Simulation summary

crystal, symmetry, system, functional, remark, substitution energy E_sub [eV]
TaAu4, "I4/mmm, #139", "Nb-for-Ta substitution (NbTa), sublattice concentration 1/5", HSE06 hybrid DFT, -, -0.2
TiIr2RhAl4, "R-3m, #166", "Ge-for-Al substitution (GeAl) (8-fold site), sublattice concentration 1/16", r2SCAN meta-GGA, not the ground state, 1.2
AgBC4N4, "P-43m, #215", "Cl-for-Ag substitution (ClAg), sublattice concentration 1/4", HSE06 hybrid DFT, doubtful: it includes the strain energy of another functional's geometry, 2.4
La2Ni3AlGe4, C222, "In substituting for Ge (site 1 of 3), 1 in 12", r2SCAN meta-GGA, -, 0.8